DFT results

Within r2SCAN, PtAg₂Sn₄ (space group #12) is found to have an avg. NN distance at the Pt site (8 neighbors) of 2.795 Å.
Fe₅Pt₂ (space group #12) was studied in PBEsol, where its avg. NN distance at the Pt site (8 neighbors) equals 2.625 Å.
Within PBEsol, PtBi₂ (space group #12) is found to have an avg. NN distance at the Pt site (8 neighbors) of 2.859 Å.